Task: estimate the PBEsol result for Ta at the Ni position in nickel aluminum oxide (NiAl2O4) (I41/amd) (1-in-4 replacement).
Answer: ΔE_sub -1.88 eV